Calculated properties

1. orthorhombic Y3Ag2AuMg3 (space group Amm2, no. 38): r2SCAN meta-GGA mean atomic volume 23.1 Å^3/atom
2. orthorhombic ordered In0.125Ga0.125Sc0.75N (space group Fmm2, no. 42): DFT (PBE) (remark: doubtful) me* 0.71 mₑ